Computed values

1. HfTiO4 (P2_1/m), (010) surface, 5.5 Å film: WC calculated smallest direct gap 3.592 eV
2. HfPtS2Se2 (Imm2): RPBE calculated smallest direct gap 0.612 eV
3. Sb2SSeTe (R3m), free-standing 2D crystal, 2 layers: DFT (LDA) calculated smallest direct gap 0.429 eV
4. SnSi3 (R3m), (11-20) surface, 8.1 Å film, hydrogen-capped: HSEsol calculated smallest direct gap 1.716 eV